Computed values

[rev-vdW-DF2] bond scission in MoO₂* giving MoO* + O* on Si-terminated tetragonal MoSi₂(112) after adsorption of an additional 16.9 Si atoms nm⁻², in-plane cell area 1.24 nm² (remark: this method missed its lab check on clean surfaces' barriers; the surface itself rearranges; the layer rearranges into a lower form than its reference; the layer has a lower arrangement that the search missed; the barrier may be far too high, as the path may not begin at the reactant's lowest pose; the saddle has no imaginary mode on a rigid slab; counts from the reactant's rearranged layer): activation energy (E_a) relative to the adsorbed reactant state = 0.32 eV, reverse activation barrier from the separately adsorbed products = 0.36 eV
[harmonic transition-state theory on r²SCAN+rVV10//rev-vdW-DF2] WCl* dissociation to W* + Cl* on Si-terminated tetragonal WSi₂(112) at a preadsorbed Si density of 12.1 nm⁻², in-plane cell area 1.24 nm² (remark: the same calculation in rev-vdW-DF2 missed its lab check on clean surfaces' barriers; the surface itself rearranges): lg(k_fwd/s⁻¹) at 200 °C = 8.2, lg(k_fwd/s⁻¹) at 300 °C = 8.9, lg(k_fwd/s⁻¹) at 400 °C = 9.4
[PBEsol (partly with r²SCAN force constants) + T-matrix and Boltzmann transport] wurtzite aluminum nitride, Cr atom occupying an Al lattice site, charge state -1, 4 unpaired electrons, free-carrier scattering neglected, directionally averaged (remark: the same calculation in r2SCAN missed its lab check on dopants that give free carriers; the defect's scattering is probably a little low; leaves out scattering by the defect's spin or reorientation; sensitive to a small gap between the defect's levels): threshold defect concentration (10% decrease in lattice thermal conductivity κ_lat, 300 K) = 2.6e+18 cm⁻³, threshold defect concentration (50% decrease in lattice thermal conductivity κ_lat, 300 K) = 4.8e+19 cm⁻³
[rev-vdW-DF2] CHCCC surface species on ScSi(010) with Sc and Si in the topmost layer (axis lengths c < a < b): q_Bader(ads) = -2.37 e, Δφ on adsorption at 1.16 nm² per adsorbate = 0.70 eV, wavenumber of the stiffest harmonic adsorbate mode = 3103 cm-1
[HSE06 (partly with r²SCAN force constants) + T-matrix and Boltzmann transport] c-boron phosphide, W atom occupying a B lattice site, charge state q = 0, spin S = 1/2, defect density 1×10²⁰ cm⁻³ (remark: the same calculation in r2SCAN missed its lab check; leaves out scattering by the defect's spin or reorientation; rough, as its electronic state depends on the k-points; the force constants are rough): mean phonon-defect scattering rate τ⁻¹ at 1.5 THz from the mass perturbation V_M alone = 1.5 ns⁻¹, mean phonon-defect scattering rate τ⁻¹ at 2 THz from the mass perturbation V_M alone = 6.4 ns⁻¹, mean phonon-defect scattering rate τ⁻¹ at 3 THz from the mass perturbation V_M alone = 140 ns⁻¹, mean phonon-defect scattering rate τ⁻¹ at 4 THz from the mass perturbation V_M alone = 690 ns⁻¹, mean phonon-defect scattering rate τ⁻¹ at 6 THz from the mass perturbation V_M alone = 79 ns⁻¹, mean phonon-defect scattering rate τ⁻¹ at 8 THz from the mass perturbation V_M alone = 70 ns⁻¹
[B3LYP-D4/C-PCM] fourth transition state in the aqueous cleavage of the Si-N bond of SiF₃-NHCH₃ (a cluster model of SiCN) by F⁻, 3 further explicit waters, etchant at 1 mol/L, associative path; at this point: Si-N breaks: Si–N distance to the leaving group = 3.226 Å, imaginary frequency (absolute value) = 92 cm-1
[PBEsol on HSE06 geometries] cubic Y2O3 (space group Ia-3), Al on Y's site next to a vacancy of O, charge +1, spin 1/2, on the Y site with 6 O at a mean 2.28 Å, about C1 symmetry, nucleus: Y with 5 O at 2.20 to 2.39 Å, 4.04 Å from the atom with the most spin (remark: hardly checked against measurements for such a metal; the orbital term is left out, and may be large; the isotropic part lacks core polarization): isotropic HFCC of ⁸⁹Y = -68.3 MHz, A_dip(⁸⁹Y) (A∥ = A_iso + 2A_dip) = -4.91 MHz
[DFT-PBEsol] (Dy + Ta)-doped rutile TiO₂ (16-f.u. cell, Ti sites substituted with 1 Dy and 1 Ta), lowest in energy of the arrangements tried, relaxed to σ_ij = 0, Cm space group, indexed on the ideal rutile cell with a ≤ b (remark: the same calculation in PBEsol on the r2SCAN+rVV10 structure missed its lab check; the rutile cell can't hold a distortion that may lower it): high-frequency dielectric constant along a = 6.89, high-frequency relative permittivity ε_∞ in the b direction = 6.89, optical dielectric constant along the c axis = 7.94
[DFT-PBEsol] hydroxylated monoclinic HfO2(-111), with 2.3 terminal OH and 2.3 bridging OH per nm², band of the bend of OH bonded to Al and Hf (mixed with the Al-C stretch of CH3 bonded to Al and Hf; the lower in wavenumber of 2 such; one mode per cell) at the reacting site after the step O-H* + AlMe3 → O-AlMe2* + CH4, 1.3 nm² cell (remark: not checked against measurements; the product may have lower forms): infrared band strength per cell for out-of-plane polarisation = 1.7 km/mol
[r²SCAN+rVV10] initially bare Rh(111), after adsorbing 1.3 Cl per nm², removal of one surface atom as Rh(g), 0.75 nm² cell (remark: not checked against measurements; an upper bound; its electronic state is in doubt; r2SCAN+rVV10's magnetism here may be an artefact): lowest removal energy found among the sites, with any ligands supplied by the surface = 7.04 eV
[hybrid DFT (HSE06)] wurtzite BeO (space group P63mc), vacancy of Be, net spin 1 μB at charge -1 and 0 μB at charge -2: configuration-coordinate difference ΔQ between the q = -1 and q = -2 equilibrium geometries = 0.86 amu^½ Å, largest shift in atomic position between the relaxed -1 and -2 charge states = 0.12 Å
[PBEsol + Landauer transport] substitutional Co on the Al sublattice at the Σ11 (113)[11̄0] symmetric tilt boundary in L12 Al₃Sc, GB solute coverage = 0.9 atoms nm⁻² (remark: the same calculation in r2SCAN missed its lab check on pure metals' clean boundaries; the solute hardly binds there; the solute's site lies off the boundary plane; what a magnetic solute adds depends strongly on the functional; the functionals differ on the solute's moment; may not be converged; its magnetic state is unsure): ΔRA relative to the clean boundary = 0.11 fΩ m², resistance-area product = 1.83 fΩ m², mean electron reflection probability = 51.2 %, Landauer conductance divided by cross-sectional area = 0.2803 ×10¹⁵ S/m²
[RPBE] sulfur interfacial diffusion at the coincidence-lattice interface of Mo(110) against Ti-terminated TiN(111), near-coincidence 14:13 cell, rotated through 0.8°, TiN layer under 0.2% and -2.7% in-plane strain (remark: the same calculation in r2SCAN missed its lab check; an idealized interface): Q along [1̄11] (formation + migration) = 2.35 eV, Q along [11̄2] (formation + migration) = 2.35 eV, change in diffusion activation energy from bulk to boundary (direction of lowest activation energy) = -0.39 eV, segregation-corrected activation energy difference, Q_gb + E_seg − Q_bulk (easiest direction) = -1.68 eV
[DFT (LDA)] polar Pca2₁ Hf₀.₅Zr₀.₅O₂ with anion-site C at 3.12% and charge-compensating O vacancies at 3.12% of the O sites, stress-free, one Hf₁₆Zr₁₆C₂O₆₀ SQS, monodomain, 1 = long axis, 3 = polarization direction with fluorite as the nonpolar reference (remark: not checked against measurements): elastic stiffness constant C44 = 75 GPa, elastic stiffness constant C55 = 80 GPa, elastic stiffness constant C66 = 111 GPa
[HSE06 on r²SCAN geometries] amorphous ternary oxide containing indium and gallium in a mole ratio of 3 to 1, O atom (bonded to 3 In and 1 Ga; 2.91 Å from the defect) (the lower in coupling of 2 such) at an O vacancy holding one H (charge +1; as H on metal; the missing O was bonded to 4 In; nearest metals In at 2.2 Å, In at 2.4 Å, In at 2.6 Å, In at 2.7 Å and Ga at 2.9 Å) (remark: such values missed their lab check; a learned potential made the glass; the sign means little, as η is near 1): ¹⁷O quadrupole coupling C_Q (eQV_zz/h) = -3.11 MHz
[RPBE//rev-vdW-DF2] reaction Mo(CH2CHCH2)Cp(CO)2* → Mo(CH2CHCH2)Cp(CO)* + CO* on Mo(110) precovered with 9.1 NH per nm², in-plane cell area 1.75 nm² (remark: the layer has a lower arrangement that the search missed; the reactant is unbound in this method, so this means little): activation energy (E_a) relative to the adsorbed reactant state = 0.97 eV
[HISS] O vacancy close to the Si(110)/SiO₂ interface, 5.0 Å into the amorphous SiO2 from interface 1, total charge 0, reaction: Si-Si + H2 → Si-H + H-Si (remark: one path at one site in one model; not checked against measurements): initial-state energy relative to the isolated neutral site and gas-phase H₂ = 0.12 eV, apparent reaction barrier measured from the isolated neutral site and gaseous H₂ = 2.30 eV, final-state energy relative to the isolated neutral site and gas-phase H₂ = -0.61 eV
[ωB97M-V/SMD//B3LYP-D4 with no outer waters and a literature proton hydration energy] aqueous acid–base equilibrium [Sn(C₆H₆O₇)(OH)₂(H₂O)₂] ⇌ [Sn(C₆H₅O₇)(OH)₂(H₂O)]⁻ + H⁺ + H₂O, ligand, in any protonation state: citrate (remark: this method missed its lab check; the method's mean absolute error on like measurements is 4.1 log units): pKa value at 25 °C = -4.9, standard Gibbs energy of reaction (Δ_rG°) at 25 °C = -27.7 kJ/mol
[harmonic transition-state theory on rev-vdW-DF2] reaction Ru(dmbd)(CO)2* → Ru(CO)2* + dmbd* on Al/Ru-terminated RuAl(110), dmbd: 2,3-dimethylbutadiene (remark: this method missed its lab check on barriers; the saddle is mainly another motion than the bond's breaking): lg(k_fwd/s⁻¹) at 200 °C = 0.7, lg(k_fwd/s⁻¹) at 300 °C = 2.6, lg(k_fwd/s⁻¹) at 400 °C = 4.0, log10(k_rev/s⁻¹) at 300 °C, per site at unit coverages = 1.8
[HSE06 + transition-state theory with a kT/h prefactor] O vacancy close to the Si(001)/HfSiO₄ interface, 0.4 Å into the amorphous HfSiO4 from interface 1, the upper (001) face of Si against HfSiO4, total charge 0, reaction: the O vacancy + H2 → 2 H on its cations (remark: one path at one site in one model; not checked against measurements): lg(k_f/s⁻¹), ZPE-corrected, at 125 °C = 2.6, lg(k_f/s⁻¹), ZPE-corrected, at 400 °C = 7.0, common logarithm of the zero-point-corrected back-reaction rate in s⁻¹ at 125 °C = 0.4, common logarithm of the zero-point-corrected back-reaction rate in s⁻¹ at 400 °C = 5.7
[ωB97M-V/C-PCM//B3LYP-D4] the aqueous cleavage of the Si-O bond of Si(OSiH3)(OH)F-OSiH3 (a cluster model of SiO2) by OH⁻ with N(CH3)4⁺, 3 further explicit waters, etchant at 1 mol/L, its parts already together, associative path (remark: this method missed its lab check): relative Gibbs energy of the pre-reactive complex (25 °C, separated reactants as zero) = -41.1 kJ/mol, ΔG‡(TS1) relative to separated reactants (Si–O formation + 2 H transfers, 25 °C) = 11.6 kJ/mol, G_rel of the intermediate (adduct, 25 °C, separated reactants as reference) = -41.5 kJ/mol, Gibbs free energy change ΔG on going from the separated reactants to the second TS (Si–O scission) at 25 °C = -2.5 kJ/mol, Gibbs energy ΔG of the post-reactive complex relative to the reactants at infinite separation (25 °C) = -34.6 kJ/mol
[r²SCAN+rVV10] CH4 adsorbed on bare amorphous Al2O3, coverage 0.90 per nm², intact (remark: one small patch, and a learned potential made the glass): total Bader charge summed over the adsorbate atoms, net of nuclear charge = 0.00 e, vacuum level shift ΔE_vac due to adsorption = -0.42 eV
[optB88-vdW//rev-vdW-DF2] decomposition of SiIOCH(CH₃)₂* into SiOCH(CH₃)₂* and I* over Si/Ti-terminated TiSi₂(131) in the C54 phase (lattice constants ordered a < b < c) (remark: the same calculation in rev-vdW-DF2 missed its lab check; the top lies below the separated reactants or products): activation energy (E_a) relative to the adsorbed reactant state = -0.01 eV
[r²SCAN+rVV10] O/Cl-Ge(111) (one Cl atop every surface Ge, 0.8 O per nm²), reaction H2O(g) → O(surface) + H2(g), surface area of 1.25 nm² per cell (remark: this method missed its lab check on metals; a rebuilt layer, which a real surface needn't reach): mean reaction energy between zero coverage and this coverage = 0.91 eV
[DD-r²SCAN] cubic scandia (space group Ia3̄), missing O atom, spin magnetic moments of 0 and 1 μB in charge states 0 and -1, respectively (remark: such values missed their lab check): vertical optical transition energy for electron ionization at q = -1 = 1.54 eV, vertical luminescence energy for valence-band hole capture, initial defect charge -1 = 5.17 eV
[HSE06 on r²SCAN geometries] amorphous 1:4:1 indium-gallium-zinc oxide, In atom (with a share of the trapped electrons; neighbours O at 2.14, 2.21 and 2.22 Å; nearest metal In at 2.86 Å; 5.94 Å from the defect) at interstitial H (charge -1; as a hydroxyl; nearest metals Ga at 2.4 Å, Ga at 2.5 Å, Ga at 2.6 Å, Ga at 3.0 Å and In at 3.1 Å) (remark: such values missed their lab check, which had only other elements; a learned potential made the glass; metals trap two of the electrons, and in HSE06 such forms are almost never as stable as charge +1): ¹¹⁵In quadrupolar coupling constant C_Q = -284 MHz, η (EFG) = 0.41
[r²SCAN + Landauer transport] substitutional Ti on the Ni site at the Σ7(321)[1̄11] symmetric tilt grain boundary in CsCl-type NiAl, GB solute coverage = 1.09 atoms nm⁻² (remark: this method missed its lab check on pure metals' clean boundaries; may not be converged): ΔRA relative to the clean boundary = 0.186 fΩ m², resistance-area product = 0.925 fΩ m², mean electron reflection probability = 49.1 %, Landauer conductance divided by cross-sectional area = 0.5310 ×10¹⁵ S/m²
[detailed balance with unit sticking on optB88-vdW//rev-vdW-DF2] SiHBr₃ on the Si-terminated ZrSi₂(021) surface (axes c < a < b) (remark: the same calculation in rev-vdW-DF2 missed its lab check on binding energies): log10 of the rate constant for desorption in s⁻¹ at 200 °C = 10.9, log10 of the rate constant for desorption in s⁻¹ at 300 °C = 11.8, log10 of the rate constant for desorption in s⁻¹ at 400 °C = 12.4
[HSE06 on r²SCAN geometries] amorphous ternary oxide containing indium and zinc in a mole ratio of 1 to 2, In atom (bonded to 4 O and 1 H; to 5 O without the defect; 1.84 Å from the defect) at an O vacancy with one H 2.6 Å away (charge -1; as H on metal; the missing O was bonded to 2 In and 1 Zn; the metals nearest to the vacant site are Zn at 1.7 Å, In at 1.7 Å, In at 1.9 Å, In at 3.2 Å and Zn at 3.7 Å) (remark: such values missed their lab check, which had only other elements; a learned potential made the glass; metals trap two of the electrons, and in HSE06 such forms are almost never as stable as charge +1): ¹¹⁵In quadrupolar coupling constant C_Q = -198 MHz
[DFT (r2SCAN)] amorphous ternary oxide containing indium and gallium in a mole ratio of 1 to 1, O atom (bonded to 3 Ga; 2.48 Å from the defect) at an O vacancy holding two H (charge +2; as one H on metal and a hydroxyl; the missing O was bonded to 2 In and 2 Ga; nearest metals Ga at 2.0 Å, In at 2.3 Å, Ga at 2.3 Å, In at 3.0 Å and In at 3.3 Å) (remark: not checked against measurements; a learned potential made the glass; without the cell's charged background, about 0.2 eV higher per unit of positive charge; with the core hole its sign may differ): O 1s binding energy shift in the initial-state approximation, relative to the O mean in the pristine film = 0.67 eV, ΔE_B(O 1s, initial state) with respect to the same site in the defect-free cell = 0.51 eV
[DFT-PBEsol] polar orthorhombic (Pca21) Hf₀.₅Zr₀.₅O₂ with Cr on 12.5% of the cation sites and compensating vacancies on 3.12% of the O sites, zero stress, one Hf₁₄Zr₁₄Cr₄O₆₂ SQS supercell, coherent switching, oxygen moving across the cation planes, Pbcm pathway (remark: not checked against measurements): polarisation switching barrier = 176.3 meV per formula unit, energy difference between the reversed and initial states at fixed dopant positions = 22.5 meV per formula unit, P_s = ΔP/2 along the c axis = 78.0 μC cm⁻²
[HISS] O interstitial in an amorphous In-Ga mixed oxide (In:Ga = 1:5 by moles of metal), site whose q = 0 relaxed structure is a peroxide, Ga–O distances 1.97 and 2.01 Å to one O and 1.92 and 2.02 Å to its partner, n-type limit with E_F at the CBM, ½O₂ reservoir (remark: a learned potential made the glass; not checked against measurements, and a related check on crystals missed; one site in one model; includes a lasting rearrangement of the glass): charged-state formation energy (q = -2) = -3.06 eV